| formula | symmetry | system | theory | remark | electron band mass [mₑ] |
|---|---|---|---|---|---|
| ordered NaTa0.5Nb0.5O3 | R3 | - | LDA | - | 0.72 |
| ordered In0.25Ga0.25Al0.5P | R3m | -1.5% [0001] uniaxial strain | GGA-PBEsol | doubtful | 0.16 |
| NbAlPb2O6 | Pmm2 | - | LDA | doubtful | 0.86 |
| B2Te5 | I4/m | - | GGA-PBEsol | - | 0.34 |
| ordered In0.25Ga0.25Al0.5Sb | P1 | P1 atomic arrangement with 58% mixed pairs | GGA-PBEsol | - | 0.04 |
| WSnO5 | Pmn2_1 | - | GGA-PBE | - | 0.74 |
| ordered AlTa0.5Nb0.5O4 | P2 | - | GGA-PBEsol | - | 1.60 |
| NaBCl4 | Cmcm | - | AM05 | - | 0.47 |
| ordered PbHf0.5Ti0.5O3 | P4mm | -1.5% isotropic strain within the (100) plane | AM05 | - | 0.46 |
| Cu2CsBr3 | Cmcm | - | AM05 | - | 0.34 |
| Ge2SiN4 | Imma | shear strain of +1.8% between the [001] and [100] directions | GGA-PBEsol | - | 0.40 |
| PbFCl-type SrFBr | - | uniaxially strained by -3% along [110], zero transverse strain | PBE+D3(BJ) | - | 0.33 |